{"formula": "Si0.5Ge0.5(100)-(2×1) slab with every dimer atom bonded to a single Cl", "case": "etch step (*Si)2GeCl2 + Cl(g) → (*Si)GeCl3 + *Si• (Cl• breaking the Ge-Si back bond, from the Ge side; once the site has reacted with 1 Cl2), initial bond lengths at one Ge site: Ge–Cl 2.14 and 2.24 Å, Ge–Si 2.37 and 2.46 Å, cell area 1.22 nm²", "xc": "rev-vdW-DF2//r²SCAN+rVV10", "remark": "r2SCAN+rVV10 missed its lab check on barriers; includes the strain of a crowded layer; its electronic state is in doubt; one random arrangement of the alloy; semilocal DFT tends to lower or remove radicals' barriers; the etchant has already bound at the start; the path was followed in a higher electronic state; the saddle may be that of another motion", "Ea from the initial state of the path [eV]": 0.08}
{"formula": "HfF4(100) with one added HfF4 unit", "case": "ligand transfer F* + Hhfac → hfac* + HF, which hands hfac to the added Hf atom (originally bonded to 6 F), 1.52 nm^2 surface supercell", "xc": "rev-vdW-DF2//r²SCAN+rVV10", "remark": "r2SCAN+rVV10 missed its lab check on barriers; a lower path may exist", "activation energy from the adsorbed state [eV]": 0.89, "saddle-point energy relative to the separated reactants [eV]": -0.11, "ETS − E_products(ads) [eV]": 0.26}
{"formula": "amorphous hydrogenated silicon carbonitride (a-SiCN:H) containing 21 at.% hydrogen (Si46N32C26H28 model)", "case": "reaction Si-H + H2O → Si-OH + H2 of one molecule with one Si-H bond, one representative 1.46 Å bond, attacked Si coordinated by 1 H and 3 N, leaving H by 1 Si", "xc": "r²SCAN on r²SCAN+rVV10 geometries", "remark": "barely checked against measurements; the glass is a bond-switching model; other bonds change too; this glass's gap and easiest reactions may be those of defects; probably about 0.2 eV too low, to judge by coupled cluster on molecules", "ETS − E(lowest state of the molecule beside the bond) [eV]": 2.06}
{"formula": "clean Si(001)-2x1 with its in-plane lattice constant changed by −1.5%", "case": "reaction Si2H6(g) → SiH3* + SiH3* (dissociative adsorption; the two halves go to facing atoms of two dimer rows) at whichever two nearby dimer atoms give the lowest path (bare Si and bare Si), periodic surface cell, 2.29 nm²", "xc": "RPBE//r²SCAN+rVV10", "remark": "r2SCAN+rVV10 missed its lab check on barriers; a state with two lone dangling bonds may have a lower, spin-polarized form", "activation energy from the adsorbed state [eV]": 0.61, "ΔETS with reactants at infinite separation as reference [eV]": 0.76, "activation energy of the reverse reaction [eV]": 1.88, "effective energy barrier (largest climb from any state to any later state on the path) [eV]": 0.76}
{"formula": "amorphous Al2O3 with 7.2×10¹⁴ OH/cm²", "case": "reaction C3H9OSi* + H2O → C3H10OSi + OH* at a full inhibitor layer of (dimethylamino)trimethylsilane (bound by SiMe3(NMe2) + H* → SiC3H9* + C2H7N; 2.7 per nm²), simulation cell cross-section 1.11 nm²", "xc": "HSE06-D3(BJ)//r²SCAN+rVV10", "remark": "r2SCAN+rVV10 missed its lab check on layers' densities and losses; a higher saddle may lie on the way; one patch of a glass that a learned potential made; other bonds change too; the slab has a lower form", "activation barrier from the adsorbed state [eV]": 1.33, "ΔE‡ relative to the separated reactants [eV]": 0.58}
{"formula": "H-covered Si(001)-2×1, with one Sb atom as the first atom's partner in its dimer", "case": "reaction H* + H* → H2(g) (recombinative desorption) at neighbouring atoms of two dimers in one row (Si-H and Si-H), no H on Sb, 2.36 nm² cell", "xc": "HSE06-D3(BJ)//r²SCAN+rVV10", "remark": "r2SCAN+rVV10 missed its lab check on barriers", "Ea [eV]": 2.32, "barrier for the back reaction of the adsorbed products [eV]": 0.06, "overall reaction barrier, maximum energy rise from any state to a subsequent state, including product desorption [eV]": 2.34}
{"formula": "hydroxylated monoclinic HfO2(-111), with 2.3 terminal OH and 2.3 bridging OH per nm²", "case": "reaction O-H* + MoCl5 → O-MoCl4* + HCl (first ligand exchange), 1.31 nm² cell", "xc": "HSE06-D3(BJ)//r²SCAN+rVV10", "remark": "r2SCAN+rVV10 missed its lab check on barriers; a higher saddle may lie on the way; a lower path may exist; no saddle was found; other bonds change too", "activation barrier relative to the start of the reaction pathway [eV]": 1.23}
{"formula": "α-cristobalite SiO2(101) slab with 4.9 single Si–OH groups per square nanometer of surface", "case": "reaction O-H* + TiF4 → O-TiF3* + HF (first ligand exchange), slab area 1.63 nm² per cell", "xc": "HSE06-D3(BJ)//r²SCAN+rVV10", "remark": "r2SCAN+rVV10 missed its lab check on barriers", "activation energy from the adsorbed state [eV]": 0.83, "saddle-point energy relative to the reactant asymptote [eV]": -0.17, "transition-state energy relative to the adsorbed products [eV]": 0.62, "effective barrier with desorption included (largest climb from any state to a later one along the reaction path) [eV]": 0.83}
{"formula": "hydroxylated monoclinic ZrO2(-111), with 4.5 bridging OH per nm²", "case": "reaction aniline → NHPh* + H* (by N-H scission), 1.33 nm² cell", "xc": "HSE06-D3(BJ)//r²SCAN+rVV10", "remark": "r2SCAN+rVV10 missed its lab check on barriers; includes a rearrangement of the surface", "activation barrier from the adsorbed state [eV]": 0.92}
{"formula": "hydroxylated rutile SnO2(110), with 4.7 terminal OH and 4.7 bridging OH per nm²", "case": "reaction O-H* + SiMe3(NMe2) → O-SiMe3* + HNMe2 (SiMe3(NMe2) = (dimethylamino)trimethylsilane), simulation cell cross-section 1.29 nm²", "xc": "rev-vdW-DF2//r²SCAN+rVV10", "remark": "r2SCAN+rVV10 missed its lab check on barriers; a lower path may exist; a lower, reacted state exists; sensitive to the slab's thickness", "activation barrier from the adsorbed state [eV]": 0.77}
{"formula": "clean AlN(10-10) surface", "case": "etch step CH2F2(g) → CH2 (on 1 N) + 2 F (each on 1 Al) (CH2F2 breaking its C-F bond), supercell cross-section 0.93 nm²", "xc": "HSE06-D3(BJ)//r²SCAN+rVV10", "remark": "not checked against measurements", "activation energy from the adsorbed state [eV]": 1.06, "saddle-point energy relative to the separated-reactant asymptote [eV]": 0.19, "reverse barrier height [eV]": 5.67}
{"formula": "monolayer MoS2, with one top S in 16 missing", "case": "etch step SF6(g) → F (on 3 Mo) + SF5 (near the surface, with no covalent bond to it), where the SF5 is held as an anion (SF6 breaking its S-F bond), 1.40 nm² cell", "xc": "rev-vdW-DF2//r²SCAN+rVV10", "remark": "not checked against measurements", "activation energy from the adsorbed state [eV]": 0.53, "saddle-point energy relative to the separated-reactant asymptote [eV]": 0.25, "reverse barrier height [eV]": 1.72, "overall reaction barrier, taken as the greatest climb from any state to one after it [eV]": 0.53}
{"formula": "GaN(0001) with H background coverage around the reaction site", "case": "reaction NH3(g) + CH3* → NH2* + CH4(g) (exchange with a surface group; the molecule's H atom bonds to the surface group's C atom, and the rest of the molecule stays on the surface) at a surface In atom next to Ga, three out of four top-layer atoms carry H, as does an Ga next to the site, 1.05 nm² simulation cell", "xc": "HSE06-D3(BJ)//r²SCAN+rVV10", "remark": "not checked against measurements", "activation energy from the adsorbed state [eV]": 1.55, "ΔETS with reactants at infinite separation as reference [eV]": -0.36, "barrier for the back reaction of the adsorbed products [eV]": 0.81}
{"formula": "Cu native-oxide surrogate, Cu2O(100) with 5.6 bridging OH per square nanometer", "case": "reaction C6H11* + H2O → C6H12O + H* at a full inhibitor layer of 3-hexyne (bound by hexyne + H* → C6H11*; 2.8 per nm²), simulation cell cross-section 1.43 nm²", "xc": "HSE06-D3(BJ)//r²SCAN+rVV10", "remark": "r2SCAN+rVV10 missed its lab check on layers' densities and losses; a higher saddle may lie on the way", "activation barrier from the adsorbed state [eV]": 2.38, "ΔE‡ relative to the separated reactants [eV]": 1.89}
{"formula": "4H-SiC(11-20) with all other sites capped by H", "case": "reaction C2H5* → H* + C2H4(g) (β-hydride elimination; the group's β H atom goes to the Si atom that bore the alkyl) at two bonded surface atoms (Si-C2H5 and C-H), periodic surface cell, 1.07 nm²", "xc": "RPBE//r²SCAN+rVV10", "remark": "not checked against measurements", "Ea [eV]": 4.38, "barrier for the back reaction of the adsorbed products [eV]": 3.49}
{"formula": "bixbyite-structure Y2O3(111) fluorinated to 3.1 F per nm²", "case": "ligand transfer F* + Si(CH3)4 → CH3* + SiF(CH3)3, which hands CH3 to a top Y atom (originally bonded to 3 O and 3 F), 1.94 nm^2 surface supercell", "xc": "r²SCAN+rVV10", "remark": "this method missed its lab check on barriers", "activation energy from the adsorbed state [eV]": 2.85, "saddle-point energy relative to the separated reactants [eV]": 2.36, "ETS − E_products(ads) [eV]": 2.00, "overall activation energy with desorption included, taken as the largest climb from any state to a later one [eV]": 2.85}
{"formula": "amorphous TiO2 with 4.1×10¹⁴ OH/cm²", "case": "reaction BuPO3H2* → BuPO3H2 at a full inhibitor layer of butylphosphonic acid (bound by BuPO3H2 + OH* → PC4H10O3* + H2O; 3.4 per nm²), simulation cell cross-section 1.46 nm²", "xc": "r²SCAN+rVV10", "remark": "this method missed its lab check on layers' densities and losses; from a constrained structure, not a true saddle; one patch of a glass that a learned potential made", "Ea [eV]": 0.05}
{"formula": "a-InGaZnO4 surface, OH coverage 6.9 nm⁻²", "case": "reaction O-SiH2I* + H2O → O-SiH2(OH)* + HI (co-reactant's ligand exchange; following O-H* + SiH2I2 → O-SiH2I* + HI; the grafted Si is bonded to one O of the surface), periodic surface cell, 1.16 nm²", "xc": "ωB97M-V//r²SCAN+rVV10", "remark": "r2SCAN+rVV10 missed its lab check on barriers; a higher saddle may lie on the way; a lower path may exist; one patch of a glass that a learned potential made", "forward barrier from an intermediate state [eV]": 0.97, "ΔETS with reactants at infinite separation as reference [eV]": 0.01, "barrier for the back reaction out of an intermediate [eV]": 1.40, "overall reaction barrier, maximum energy rise from any state to a subsequent state, including product desorption [eV]": 1.40}
{"formula": "a-Si3N4 with 4.3 NH2/nm² and 4.3 NH/nm²", "case": "reaction Mo(C6H6)2 → Mo(C6H6)* + C6H6, simulation cell cross-section 1.16 nm²", "xc": "HSE06-D3(BJ)//r²SCAN+rVV10", "remark": "r2SCAN+rVV10 missed its lab check on barriers; a lower path may exist; its edge-sharing tetrahedra may be unusually reactive; one patch of a glass that a learned potential made; the saddle may be that of another motion; the slab has a lower form", "activation barrier from the adsorbed state [eV]": 2.01}
{"formula": "clean TiN(100)", "case": "reaction MeSH → SMe* + H* (by S-H scission, on the surface's metal atoms; MeSH = methanethiol), simulation cell cross-section 1.16 nm²", "xc": "r²SCAN+rVV10", "remark": "this method missed its lab check on barriers; a structure isn't fully relaxed", "activation barrier from the adsorbed state [eV]": 0.58, "ΔE‡ relative to the separated reactants [eV]": -0.22}
{"formula": "otherwise H-covered Si0.75Ge0.25(001)-2×1, strained to the lattice of Si (−1.0%)", "case": "reaction Cl* + H* → HCl(g) (recombinative desorption) at the two atoms of one dimer (Si-Cl and Si-H), 2.36 nm² cell", "xc": "ωB97M-V//r²SCAN+rVV10", "remark": "r2SCAN+rVV10 missed its lab check on barriers; one random arrangement of the alloy; the saddle may be that of another motion", "Ea [eV]": 2.85, "barrier for the back reaction of the adsorbed products [eV]": 0.01, "overall reaction barrier, maximum energy rise from any state to a subsequent state, including product desorption [eV]": 3.15}
{"formula": "Rh(111) bearing 1.0 terrace F per nm²", "case": "etch step *Rh + *F → RhF(g) (the Rh is an adatom, and takes F from the terrace), 0.99 nm^2 surface supercell", "xc": "RPBE//r²SCAN+rVV10", "remark": "not checked against measurements; its electronic state is in doubt; r2SCAN+rVV10's magnetism here may be an artefact; the saddle may be that of another motion", "Ea [eV]": 0.02, "ETS − E_products(ads) [eV]": 0.19}
{"formula": "Pt(111) with 0.9 Br per nm² on its terrace", "case": "etch step *PtBr + *Br → PtBr2(g) (the Pt is an adatom, and takes Br from the terrace), 1.07 nm² cell", "xc": "r²SCAN+rVV10", "remark": "not checked against measurements; a higher saddle may lie on the way; its electronic state is in doubt", "Ea [eV]": 0.23, "ETS − E_products(ads) [eV]": 0.33}
{"formula": "bare ruthenium(0001)", "case": "reaction RuCpEt(CO)2 → Ru(C5H5)Et(CO)* + CO* (RuCpEt(CO)2 = dicarbonyl(cyclopentadienyl)(ethyl)ruthenium), simulation cell cross-section 1.01 nm²", "xc": "optB88-vdW//r²SCAN+rVV10", "remark": "r2SCAN+rVV10 missed its lab check on barriers", "activation barrier from the adsorbed state [eV]": -0.01, "ΔE‡ relative to the separated reactants [eV]": -2.56}
{"formula": "otherwise H-covered GaN(0001)", "case": "reaction NH2* + H* → NH3(g) (recombinative desorption) at two neighbouring top atoms (Ga-NH2 and Ga-H), H on three top atoms in four, 1.05 nm² cell", "xc": "rev-vdW-DF2//r²SCAN+rVV10", "remark": "r2SCAN+rVV10 missed its lab check on barriers; the surface rearranged as it relaxed", "Ea [eV]": 1.44, "barrier for the back reaction of the adsorbed products [eV]": 0.48, "overall reaction barrier, maximum energy rise from any state to a subsequent state, including product desorption [eV]": 2.64}
{"formula": "otherwise H-terminated GaN(0001) with one Al atom substituted at the nearest equivalent top-layer site not bonded to the reaction site", "case": "reaction NH3(g) + CH3* → NH2* + CH4(g) (exchange with a surface group; the molecule's H atom bonds to the surface group's C atom, and the rest of the molecule stays on the surface) at a surface Ga atom, three out of four top-layer atoms carry H, as does an Ga next to the site, 1.05 nm² simulation cell", "xc": "RPBE//r²SCAN+rVV10", "remark": "not checked against measurements", "activation energy from the adsorbed state [eV]": 1.51, "ΔETS with reactants at infinite separation as reference [eV]": 0.31, "barrier for the back reaction of the adsorbed products [eV]": 0.34}
{"formula": "low-k organosilicate glass (SiCOH) with a 2:3 CH3:Si ratio (Si27C18O45H54 supercell)", "case": "reaction Si-CH3 + H2 → Si-H + CH4 of one molecule with one Si-CH3 bond, bond with min. ETS among those tested", "xc": "PBE0-D3(BJ) on r²SCAN+rVV10 geometries", "remark": "barely checked against measurements; the glass is a bond-switching model; probably about 0.2 eV too low, to judge by coupled cluster on molecules", "ETS − E(lowest state of the molecule beside the bond) [eV]": 2.88}
{"formula": "H-covered InP(001)-2×2", "case": "reaction Ga(C2H5)3(g) + H* → Ga(C2H5)2* + C2H6(g) (exchange with a surface group; the molecule's C atom bonds to the surface group's H atom, and the rest of the molecule stays on the surface) at a surface P atom, one H on each dimer, 1.39 nm² cell", "xc": "RPBE//r²SCAN+rVV10", "remark": "not checked against measurements", "activation energy from the adsorbed state [eV]": 0.65, "ΔETS with reactants at infinite separation as reference [eV]": 0.84, "barrier for the back reaction of the adsorbed products [eV]": 1.18}
{"formula": "CaF2(111) surface", "case": "ligand transfer F* + SiCl4 → Cl* + SiFCl3, which hands Cl to a top Ca atom (originally bonded to 7 F), 1.52 nm^2 surface supercell", "xc": "RPBE//r²SCAN+rVV10", "remark": "r2SCAN+rVV10 missed its lab check on barriers; this method's largest rise lies between other states", "activation energy from the adsorbed state [eV]": 0.43, "saddle-point energy relative to the separated reactants [eV]": 1.13, "Ea,reverse relative to an intermediate [eV]": 1.24, "overall activation energy with desorption included, taken as the largest climb from any state to a later one [eV]": 1.13}